First-principles data

* amorphous WO₃ (a proxy for native W oxide) versus amorphous HfO₂ at OH surface densities of 4.1 and 6.7 nm⁻² respectively, initial uptake of tetrakis(dimethylamido)hafnium after the inhibitor trimethoxy(propyl)silane (100 Pa; a full layer wherever it stays), precursor at 10 Pa: transition-state theory on HSE06-D3(BJ)//r2SCAN+rVV10 (no better than guessing on published processes) (remark: r2SCAN+rVV10 missed its lab check on sticking probabilities; first steps on ideal surfaces, not a film's selectivity; one patch of a glass that a learned potential made; the limits are for a further step that takes 1 s or no time; this approach missed its lab check on selectivity; uptake on oxidised W is rough) lower bound on log₁₀(r_W,ox/r_HfO₂) for oxidized W at 150 °C 1.8, upper limit of lg(R_W,ox/R_HfO₂) at T = 150 °C 13.8